DFT results

We ran PBE+D3(BJ) on Sn2SSeTe2 (P3m1) and found that its a-axis length is 3.911 Å and its cell parameter along the c axis is 12.37 Å.
We ran PET-OMat-S (machine-learned potential) on SrCo2As2 (I4/mmm) and found that its volume per atom is 18.3 Å^3/atom.
We ran GGA-PBEsol on tetragonal TaTiC2 (P4/mmm) and found that its N(E) within ~0.2 eV of EF is 0.302 states/eV per atom and its mean carrier speed at the Fermi energy is 6.784 10⁵ m/s.
We ran GGA-PBEsol on hexagonal WO3 (P6/mmm) and found that its incompressibility is 186 GPa. In the lab, WO3 (P21/c) shows a bulk modulus of 27 GPa.
When a Nb dopant on a Hf site in t-HfO2 (biaxial ε∥ = -2% on (001), doping level 1/8) is calculated with r2SCAN meta-GGA, the M_tot per cell is 1 μ_B and the maximum spin magnetic moment on a single atom is 0.779 μ_B.
When tetragonal HfZrSiGeO8 (I-4m2) is calculated with RPBE, the calculated bandgap is 4.40 eV.
When rhombohedral SiTiN2 (R-3m) is calculated with MS2, the N(E) within ~0.2 eV of EF is 0.149 states/eV per atom.
When a (10-10) film of ZnO (about 8 Å thick) is calculated with AM05, the electron affinity is 4.67 eV.
When cubic ordered CdTe0.75Se0.25 (P-43m) is calculated with bond-order (force field), the volume per atom is 32.3 Å^3/atom.
When the (0001) surface of beta-Ge3N4 (P63/m) (7.7 Å film) is calculated with r2SCAN meta-GGA, the ionization energy is 6.19 eV.
We ran PBE+D3(BJ) on a two-dimensional crystal of monoclinic InSe (1 layer thick) and found that its calculated direct band gap is 2.015 eV. In the lab, bulk InSe (hexagonal layered) shows a smallest direct gap of 1.4 eV.
When CsRb3Se6 (Cm) is calculated with GGA-PBEsol, the formation energy from the elements is -0.81 eV atom⁻¹.